Computed values

compound, case, theory, remark, result
adsorbate-free Pt(111), "Si atom (in C5H16NSi2; bonded to N and 2 C, and to Pt of the surface) of reacted SiMe3(NHSiMe3) (split into C5H16NSi2 (on Pt) and CH3 (on Pt)), coverage 0.94 × 10¹⁴ cm⁻²", PBEsol ΔSCF on r²SCAN+rVV10 geometries, not checked against measurements; other products may be lower, "core-level Si 2p3/2 binding-energy shift (relative to Si bonded to N and 3 C in gaseous SiMe3(NHSiMe3), after adding the adsorbate-free surface's work function) 0.02 eV"
bare Ge(100) p(2×2) surface with tilted dimers, "Si atom (in Cl5Si2; bonded to 2 Cl and Si, and to Ge of the surface) of reacted Si2Cl6 (split into Cl5Si2 (on Ge) and Cl (on Ge)), coverage 0.78 × 10¹⁴ cm⁻²", HSE06 ΔSCF on r²SCAN+rVV10 geometries, not checked against measurements; other products may be lower, "BE(Si 2p3/2) − BE(Si 2p3/2, Si bonded to 3 Cl and Si in Si2Cl6 gas) -2.80 eV"